Calculations on a 3-atom Ni cluster on bare TiC(100) with r²SCAN+rVV10 (remark: this method missed its lab check; reactions weren't searched for, so a lower one may exist) yield a ΔE (surface-bond-breaking vs lowest-energy intact configuration) of 0.01 eV.
With RPBE on r²SCAN geometries, we obtain for Rh migration by the vacancy mechanism in RuSi (space group Pm-3m) (on Si's site, paired with a vacancy of Si) (remark: the same calculation in r2SCAN missed its lab check; an upper bound) an activation energy of diffusion at a fixed vacancy concentration of 1.90 eV.